We ran r2SCAN+rVV10 on the (001) facet of AsTiZr in I4/mmm and found that its work function is 2.96 eV.
When the (0001) facet of Ge2InSbTe5 in P3m1 is calculated with r2SCAN+rVV10, the surface energy γ is 0.17 J m-2.
When NiAs-type NiTe in P63/mmc is calculated with DFT-r2SCAN, the E_form is -0.15 eV atom⁻¹. As measured, it has a formation enthalpy of -8.52 kcal/mol (NiAs type, 298 K).
We ran r2SCAN+rVV10 on N3Sr2Ta in C2/c and found that its magnetic moment per atom is 0.00 Bohr magnetons per atom.